Computed values

rev-vdW-DF2 predicts that an ordered monolayer of the carboxylic acid C13H26O2 (R-COOH → RCOO* + H*, R = dodecyl, H* on a surface anion) on bare β-Ga2O3(010) (1.46 molecules per nm², 1 per cell) (remark: this kind of calculation missed its lab check; such changes were mostly too negative) has a surface-dipole contribution to the work function change on coating (vacuum-level step, no band bending) of -1.23 eV.

optB88-vdW on rev-vdW-DF2 geometries gives an ordered monolayer of the alcohol C10H5F17O (R-OH → RO* + ½ H2, R = 1H,1H,2H,2H-perfluorodecyl) on bare Ta(110) (3.26 molecules per nm², 1 per cell) (remark: this kind of calculation missed its lab check; such changes were mostly too negative; noisy by about 0.05 eV) a ΔΦ of 0.00 eV.